DFT results

formula & case & functional & remark & result \\
\hline
interstitial C near the interface of SiO2 on 4H-SiC(11-20) & 4.7 Å into the amorphous SiO2 from interface 1, bonded to 2 O + 1 Si at charge +2, bonded to 1 O + 2 Si at charge -2 & r²SCAN & one site in one model; includes a wider rearrangement of the stack; not converged with the cell's size; the same calculation in HSE06 missed its lab check & thermodynamic charge-state transition energy (+2/0) measured from the valence band top of 4H-SiC 1.02 eV; thermodynamic charge-state transition energy (0/-1) measured from the valence band top of 4H-SiC 2.13 eV \\
InGaZnO4 (amorphous) & O atom (bonded to 1 Ga and 2 Zn; 2.82 Å from the defect) at an O vacancy (charge 0; the missing O was bonded to 1 In, 1 Ga and 1 Zn; nearest metals In at 1.4 Å, Ga at 1.6 Å, Zn at 2.3 Å, Zn at 2.8 Å and Zn at 3.0 Å) & HSE06 on r²SCAN geometries & such values missed their lab check; a learned potential made the glass & ¹⁷O quadrupolar coupling constant C_Q 3.08 MHz \\
amorphous Si3N4 with 4.3 NH2 and 4.3 NH per nm² & O atom (bonded to 2 O) of intact adsorbed O3, coverage 0.86 per nm² & HSE06 ΔSCF on r²SCAN+rVV10 geometries & its lab check passed, but had no case like this; one small patch, and a learned potential made the glass; the surface is metastable, as it has a lower form; at best metastable, as a reacted form is lower; less sure, as electrons probably drifted into a level that the hole pulls down & O 1s binding energy (referenced to the vacuum level of the adsorbate-free surface, calibrated to one measured line) 538.13 eV \\
gas-phase reaction [InH2(OH)]2 → 2 InH2(OH) & - & ωB97M-V//PBE0-D3(BJ) & not checked against measurements & 298 K dissociation enthalpy 202.4 kJ mol⁻¹; free energy change ΔG for the reaction at 298 K, 1 bar 149 kJ mol⁻¹; free energy change ΔG for the reaction at 500 K, 1 bar 112 kJ mol⁻¹; free energy change ΔG for the reaction at 700 K, 1 bar 76 kJ mol⁻¹ \\
inward diffusion of O at the Ru/Si-terminated CsCl-type RuSi(110) surface & oxygen coverage 1.4 nm⁻², from the most favorable site on the surface to the most favorable one at most 2.15 Å beneath it & RPBE + harmonic transition-state theory on rescaled rev-vdW-DF2 geometries and vibrations & not checked against measurements & decadic logarithm of the 200 °C rate coefficient in s⁻¹ -23.7; decadic logarithm of the 300 °C rate coefficient in s⁻¹ -17.4; decadic logarithm of the 400 °C rate coefficient in s⁻¹ -12.9 \\
two-atom system of uncharged Kr and In in free space & lowest-energy electronic state found & scalar-relativistic r²SCAN & - & energy of the HOMO with the atoms 0.3 Å apart -3.81 eV; energy of the HOMO with the atoms 0.35 Å apart -2.51 eV; energy of the HOMO with the atoms 0.4 Å apart -1.63 eV; energy of the HOMO with the atoms 0.45 Å apart -3.08 eV; energy of the HOMO with the atoms 0.5 Å apart -4.00 eV; energy of the HOMO with the atoms 0.6 Å apart -2.73 eV \\
Cu_4/α-Al2O3(0001) (fluorinated surface, 15.3 bridging F nm⁻²) & no reaction with the surface & rev-vdW-DF2 & the same calculation in r2SCAN+rVV10 missed its lab check & energy of the heaped or upright form less the flat-lying form -0.05 eV \\
C2H2 adsorbed on the Ru (0001) facet & - & r²SCAN+rVV10//rev-vdW-DF2 & the same calculation in rev-vdW-DF2 missed its lab check on binding energies & harmonic Gibbs free energy of adsorption at 10 Pa and 200 °C -2.28 eV; harmonic Gibbs free energy of adsorption at 10 Pa and 300 °C -2.02 eV; harmonic Gibbs free energy of adsorption at 10 Pa and 400 °C -1.77 eV \\
OH-terminated α-quartz SiO2(0001) with 9.7 OH nm⁻² as geminal silanols & Cl atom (bonded to Al; accepting an H bond from O) of intact adsorbed AlMe2Cl, surface coverage 0.70 nm⁻² & r²SCAN ΔSCF on r²SCAN+rVV10 geometries & not checked against measurements & core-level Cl 2p3/2 binding-energy shift (relative to Cl bonded to Al in gaseous AlMe2Cl) -1.09 eV; initial-state part of the Cl 2p3/2 shift (relative to Cl bonded to Al in gaseous AlMe2Cl) -0.22 eV; final-state (screening) part of the Cl 2p3/2 shift (relative to Cl bonded to Al in gaseous AlMe2Cl) -0.87 eV \\
monoclinic HfO2(001) between TiN(111) electrodes & O atom (bonded to 4 Hf at 2.09 to 2.24 Å; 4.1 Å into the monoclinic HfO2(001) from the electrode's outer plane) in a stack & r²SCAN ΔSCF & atoms' shifts narrowly missed their lab check; one small model of the interface; the oxide's binding energies are probably too high & oxygen 1s photoelectron binding energy E_b below the Fermi level, calibrated to one experimental reference line 531.83 eV \\
perovskite SrTiO3 with 1 Zr for Ti in 4 formula units & (111) film clamped to the lattice of SrRuO3, space group P1, pseudocubic axes a ≤ b ≤ c & GGA-PBEsol & the same calculation in r2SCAN+rVV10 missed its lab check; for one orientation of the dopants; the cell is polar, so this may be a frozen ferroelectric's response; r2SCAN+rVV10 missed a lab check of how strain shifts anatase's soft mode; omits the quantum motion that keeps real SrTiO3 non-polar & a-axis soft-mode frequency 92 cm^-1; soft TO mode frequency for E ∥ b 92 cm^-1; wavenumber of the soft transverse optical phonon polarised along c 156 cm^-1; relative weight of the soft mode in the phonon part of the permittivity (E ∥ a) 0.18; soft-mode dielectric strength normalised to the sum over all polar phonons (E ∥ b) 0.32; fraction of the c-axis ionic permittivity due to the soft mode 0.15 \\
Re at the Σ13 (510)[001] symmetric tilt grain boundary in bcc Mo & substituting on the most compressed Mo site, one solute atom per 0.76 nm² & r²SCAN & this method missed its lab check & impurity segregation energy with respect to the substitutional position in bulk Mo (negative = attractive) -0.24 eV \\
cluster of 4 Ru atoms on a single layer of 1T-SnS2 & - & r²SCAN+rVV10 & this method missed its lab check; reactions weren't searched for, so a lower one may exist & ΔE (surface-bond-breaking vs lowest-energy intact configuration) -2.01 eV \\
polar orthorhombic (Pca21) Hf0.5Zr0.5O2 with Mg on 3.12% of the cation sites and compensating vacancies on 1.56% of the O sites & (001) film, -3% biaxial strain, one Zr16Hf15MgO63 SQS & r²SCAN & not checked against measurements & tr(ε^S)/3 (static, relative) 21.7; static dielectric constant perpendicular to the film plane at constant strain 24.8; mean electronic dielectric constant 4.83; static relative permittivity ε_r along the long axis a at constant strain 18.5; b-axis static k value at fixed strain 21.8; clamped static relative permittivity along the polar axis c 24.8 \\
the reaction CH3C(O)CHC(O)O* → CH3C(CH)O* + CO2* on Cu(111) & - & rev-vdW-DF2 & this method missed its lab check & activation barrier relative to the adsorbed reactant 0.76 eV \\
loss of one V atom from V(OH) to give OH in the gas phase & - & PBE0-D3(BJ)//ωB97X-D3(BJ) & not checked against measurements; a ground state's spin is unsure & bond dissociation energy (BDE) at 0 K 4.71 eV \\